Computed values

Crystal  Case  Functional  Remark  Segregation energy from its most stable site in bulk Ir (negative if bound) [eV]
chlorine diffusion along the coincidence-site-lattice interface between iridium (111) and titanium-terminated TiN(111)  16:13 surface unit cells, twist angle 13.9°, in-plane strain in TiN of 0.8% and 0.8%  r²SCAN  this method missed its lab check; an idealized interface  -2.17